Computed values

pristine monoclinic HfO$_{2}$(001), surface Hf atom (bonded to 5 O, and to F and C of the adsorbate; 1.4 Å below the adsorbate-free surface's top heavy atom) beside reacted hexafluorobutadiene (split into C4F4 (on Hf and O) and 2 × F (on Hf)), coverage 0.95 per nm² | PBEsol ΔSCF on r²SCAN+rVV10 geometries (remark: its lab check passed, but had no case like this; the surface is metastable, as it has a lower form; other products may be lower; less sure for a transition metal in a compound) | Hf 4f7/2 CLS relative to the substrate component 0.26 eV